Computed values

inverse spinel Mg₂TiO₄ (Imma)
functional: HSE06
total magnetic moment per atom: 0.00 Bohr magnetons per atom